DFT results

Within HSE06@PBE, a two-dimensional structure of Zn<sub>3</sub>SiGe<sub>2</sub>Cl<sub>18</sub> is found to have a calculated band gap E<sub>g</sub> of 3.77 eV.
Within HSE06@PBE, a two-dimensional structure of In<sub>5</sub>GaSe<sub>4</sub>S<sub>2</sub> [No. 8] (1 ML) (remark: doubtful) is found to have an IP of 6.42 eV.